compound, symmetry, system, theory, remark, result
Y2TaNbN4O2, "Pm, No. 6", -, HSE06, -, formation energy from the elements -2.01 eV atom⁻¹
TiVMo2N4(11-20) surface, "P3m1, No. 156", d_slab = 7.0 Å, r2SCAN+SOC, doubtful: it includes the strain energy of another functional's geometry, specific surface energy 2.57 J/m2